1. CuPt-ordered GaP0.5As0.5, neutral Ga vacancy (next to 1 As and 3 P), 28-site supercell, all Δμ = 0 relative to the elemental phases: PBE (remark: doubtful: it includes the strain energy of another functional's geometry) ΔE_f 3.59 eV
2. NbWTi2O8 (Pm), neutral O vacancy (site 3 of 8), 24-atom cell: PBEsol D(E) averaged from about 0.4 eV below to about 0.4 eV above E_F 0.400 states/eV per atom
3. 4H-Ge, substitutional In impurity (site 1 of 2), substituted fraction x = 1/32: SevenNet-0 (machine-learned potential) energy of substitution 0.40 eV
4. TiNbO4 (Cmmm), (100) surface, 6.7 Å film: optB88-vdW WF 5.06 eV
5. indium gallium aluminum sulfide (InGa2AlS6) (R3): r2SCAN ΔH_f -0.79 eV/atom
6. PdNiGeSi (P21/m): PBE D(E) averaged from about 0.2 eV below to about 0.2 eV above E_F 0.346 states/eV per atom
7. 4H(b)-TaSe2, two-dimensional crystal, 1 layer thick: LDA D(E) averaged from about 0.2 eV below to about 0.2 eV above E_F 0.623 states/eV per atom
8. titanium tantalum aluminum carbide (TiTa7Al2C6) (P3m1): PET-OMat-S (machine-learned potential) ΔH_f -0.66 eV/atom
9. Na2CuF4 (P21/c): HSE06 (remark: doubtful) calculated widest DOS gap near the Fermi level E_F 5.015 eV
10. TeS3 (Im-3m), Se replacing Te, substituted fraction x = 1/8: PBE lattice constant a 5.490 Å, average of the 6 shortest interatomic distances from the doping site 2.642 Å, per-atom volume change ΔV/V_0 -1.056 %
11. Ga5AlP2As4 (Pm): GFN1-xTB (tight binding) compression modulus 60 GPa
12. LiBC5, thin film exposing the (010) face, t_film ≈ 12 Å, surface ∥ parent {10-10}_hex, Si replacing the outermost C: PBE D(E) averaged from about 0.2 eV below to about 0.2 eV above E_F 0.045 states/eV per atom
13. ordered Hg0.2Zn0.8S (R3m): SevenNet-0 (machine-learned potential) elastic tensor component C44 21.87 GPa
14. beryllium iron cobalt silicide (BeFeCoSi) (F-43m), (110)-oriented surface, 3.8 Å thick film: PBEsol (remark: doubtful) WF 5.01 eV
15. W2GeSi3 (Amm2), (010) surface, 4.6 Å film: PBE average nearest-neighbour interatomic distance 2.573 Å, z_max − z_min of the slab's atomic positions 3.205 Å, minimum distance between any two atoms 2.539 Å
16. chalcopyrite LiInTe2 (I-42d): PBEsol lattice constant a 6.426 Å, c 12.56 Å, mass density 4.829 g/cm3, average nearest-neighbour interatomic distance 2.748 Å, mean In–neighbor distance (4 nearest neighbors) 2.788 Å; vs experimental value: a = 6.398, c = 12.46 Å (chalcopyrite), density = 4.87 g/cm³ (tetragonal)
17. mercury sulfide (HgS) (P3221), Bi replacing S, substituted fraction x = 1/12: PBE (remark: doubtful) net spin magnetisation per cell 1 μ_B, largest atomic spin magnetic moment 0.235 μ_B
18. ordered Hf0.5Zr0.5O2 (010) (Pmmn), 5.3 Å thick film: LDA E_vac − E_CBM 2.44 eV
19. SrRuO3 (I4/mcm): PBE D(E) averaged from about 0.4 eV below to about 0.4 eV above E_F 0.503 states/eV per atom, spin polarisation near the Fermi level -27.97 %, largest atomic spin magnetic moment 1.316 μ_B; vs experimental value: SrRuO3 (perovskite, Pnma): ordered moment = 1.4 μB (for Ru, neutron diffraction)
20. tungsten molybdenum sulfide (WMo2S6) (Cm), two-dimensional crystal, 2 layers thick: PBE+D3(BJ) (remark: doubtful) E_vac − E_CBM 4.08 eV
21. yttrium tantalum oxide (YTaO4) (P21), N replacing O (next to 3 O, 2 Ta and 2 Y), substituted fraction x = 1/16: HSE06 (remark: doubtful) calculated widest DOS gap near the Fermi level E_F 2.492 eV; vs experimental value: undoped YTaO4 (phase not stated): optical gap = 5.2 eV (luminescence excitation spectrum)
22. TaNbS2Se2 (Cm), two-dimensional crystal, 2 layers thick: PBE+D3(BJ) D(E) averaged from about 0.2 eV below to about 0.2 eV above E_F 0.696 states/eV per atom
23. ordered AlAs0.5Sb0.5 (11-20) (R3m), 10.5 Å thick film: r2SCAN calculated lowest direct band-gap energy E_dir 1.311 eV
24. rock-salt ZrN (110) (Fm-3m), 14.5 Å thick film: PBEsol D(E) averaged from about 0.2 eV below to about 0.2 eV above E_F 0.352 states/eV per atom
25. Ga4AlP2As3 (Cm), Sb replacing As (site 2 of 3), substituted fraction x = 1/9: LDA lattice constant a 6.816 Å, b-axis length 3.937 Å, c 16.20 Å, average of the 4 shortest interatomic distances from the doping site 2.554 Å, per-atom volume change ΔV/V_0 1.667 %
26. vanadium platinum silicide (VPtSi) (F-43m): PBEsol D(E) averaged from about 0.2 eV below to about 0.2 eV above E_F 0.797 states/eV per atom, average band velocity magnitude at E_F 1.729 10⁵ m/s, spin polarisation near the Fermi level 94.56 %, largest atomic spin magnetic moment 1.004 μ_B
27. vacancy-ordered double perovskite Cs2SnCl6 (110), 7.3 Å thick film: PBEsol+D3(BJ) (remark: doubtful: it includes the strain energy of another functional's geometry) E_surf 0.27 J/m²
28. ferroelectric orthorhombic HfO2, Nb replacing Hf, Nb doping level: 25%: PBEsol lattice constant a 5.186 Å, b-axis length 4.981 Å, c 5.010 Å, average of the 7 shortest interatomic distances from the doping site 2.110 Å, per-atom volume change ΔV/V_0 -0.927 %
29. BaSrZrPbO6 (F-43m): PBEsol volume per atom 14.9 Å3/atom
30. ordered MoS1.25Se0.75 (P3m1), neutral Se vacancy (site 2 of 3), 36-site supercell, all Δμ = 0 relative to the elemental phases: PET-OMat-S (machine-learned potential) (remark: doubtful: it includes the strain energy of another functional's geometry) ΔE_f 2.35 eV
31. TiAu4 intermetallic (I4/m), (110)-oriented surface, 9.1 Å thick film: LDA E_surf 1.67 J/m²
32. barium strontium titanium oxide (BaSrTi2O6) (R3m), neutral O vacancy (5-fold site), 40-site supercell, all Δμ = 0 relative to the elemental phases: SevenNet-l3i5 (machine-learned potential) ΔE_f 5.13 eV